Simulation summary

formula  symmetry  case  functional  result  measured
Ba₄Mo₁₃O₁₄N₇  P4/mmm  -  r2SCAN  theoretical density 7.46 g/cm3; decomposition energy ΔE_d (compound minus competing phases) 32 meV per atom; cohesive energy E_c 5.81 eV/atom; DOS at E_F 0.37 per eV per atom  -
KNaS  Pnma  -  PBE  theoretical density 2.03 g/cm3; decomposition energy ΔE_d (compound minus competing phases) -11 meV per atom; cohesive energy E_c 2.76 eV/atom  -
LiLuBr4  P2/c  -  r²SCAN+rVV10  theoretical density 4.99 g/cm3; decomposition energy ΔE_d (compound minus competing phases) 21 meV per atom; cohesive energy E_c 3.95 eV/atom  -
BaTa₂O₆ (barium metatantalate)  Amm2  -  r2SCAN  theoretical density 7.47 g/cm3; decomposition energy ΔE_d (compound minus competing phases) 26 meV per atom; cohesive energy E_c 7.15 eV/atom  BaTa2O6 (hexagonal, P6/mmm): density = 7.65 g/cm³ (experimental density)
CaNiGe  P4/nmm  -  r2SCAN  theoretical density 4.98 g/cm3; decomposition energy ΔE_d (compound minus competing phases) 21 meV per atom; cohesive energy E_c 4.10 eV/atom; DOS at E_F 0.69 per eV per atom  -
TlMn2Cr2O8  Cmcm  -  r²SCAN+rVV10  theoretical density 4.84 g/cm3; cohesive energy E_c 5.04 eV/atom; DOS at E_F 0.125 per eV per atom  -
MnVF₄  P2  -  r²SCAN+U  theoretical density 4.01 g/cm3  -
CoPtF₆  R-3  -  PBE  theoretical density 5.79 g/cm3; decomposition energy ΔE_d (compound minus competing phases) -65 meV per atom; cohesive energy E_c 3.72 eV/atom  density = 6.09 g/cm³ (LiSbF6 type, powder)
Ag5Fe3Ga2S10  Pm  -  r²SCAN+rVV10  theoretical density 4.67 g/cm3; decomposition energy ΔE_d (compound minus competing phases) 25 meV per atom; cohesive energy E_c 3.85 eV/atom  -
MoTcO₅  P4/n  -  r²SCAN+U  theoretical density 5.03 g/cm3; decomposition energy ΔE_d (compound minus competing phases) 67 meV per atom; DOS at E_F 0.16 per eV per atom  -
Tl₂Bi₂MnSe₅  R-3m  -  r²SCAN+rVV10  theoretical density 7.62 g/cm3; decomposition energy ΔE_d (compound minus competing phases) 78 meV per atom; cohesive energy E_c 3.19 eV/atom; DOS at E_F 0.01 per eV per atom  -
CsPbLaF6  Cmcm  -  PBE  theoretical density 5.53 g/cm3; cohesive energy E_c 4.88 eV/atom  -
TiMoC₂  P6₃/mmc  -  r2SCAN  theoretical density 6.63 g/cm3; cohesive energy E_c 6.77 eV/atom; DOS at E_F 0.07 per eV per atom  -
γ''-NbNi₃  I4/mmm  no spin  r2SCAN  theoretical density 9.26 g/cm3; cohesive energy E_c 5.37 eV/atom; DOS at E_F 0.383 per eV per atom  -
YMgAl  R-3m  -  PBEsol  theoretical density 3.49 g/cm3; DOS at E_F 0.74 per eV per atom  -
Li₅AlO₄ (pentalithium aluminate)  I-42m  -  r2SCAN  theoretical density 2.39 g/cm3; cohesive energy E_c 4.56 eV/atom  Li5AlO4 (phase not stated): density = 2.22 g/cm³
Li₂Mn₃CuP₃  P-4m2  -  r2SCAN  theoretical density 3.98 g/cm3; decomposition energy ΔE_d (compound minus competing phases) 13 meV per atom; cohesive energy E_c 3.62 eV/atom  -
Hf₂Ta₂O₉  P-1  -  PBE  theoretical density 9.16 g/cm3; decomposition energy ΔE_d (compound minus competing phases) 69 meV per atom; cohesive energy E_c 7.46 eV/atom  -
SiCl₂F₂  Fdd2  -  r²SCAN+rVV10  theoretical density 2.04 g/cm3; decomposition energy ΔE_d (compound minus competing phases) 19 meV per atom; cohesive energy E_c 4.27 eV/atom  -
TiReB4  P63mc  -  PBE  theoretical density 8.49 g/cm3; decomposition energy ΔE_d (compound minus competing phases) 255 meV per atom; cohesive energy E_c 6.85 eV/atom; DOS at E_F 0.29 per eV per atom  -
Gd₃Au₄Cd  Im-3m  -  r2SCAN  theoretical density 12.54 g/cm3; cohesive energy E_c 4.03 eV/atom; DOS at E_F 0.63 per eV per atom  -
Sc2NpSe6  Cmcm  -  r2SCAN  theoretical density 6.48 g/cm3; decomposition energy ΔE_d (compound minus competing phases) 113 meV per atom; cohesive energy E_c 4.62 eV/atom; DOS at E_F 0.26 per eV per atom  -
MnNi₆BeTe  Amm2  -  r²SCAN+rVV10  theoretical density 7.95 g/cm3; decomposition energy ΔE_d (compound minus competing phases) 61 meV per atom; cohesive energy E_c 4.55 eV/atom; DOS at E_F 0.59 per eV per atom  -
Cs5NaAs2  R-3m  -  r²SCAN+rVV10  theoretical density 4.11 g/cm3; cohesive energy E_c 1.86 eV/atom  -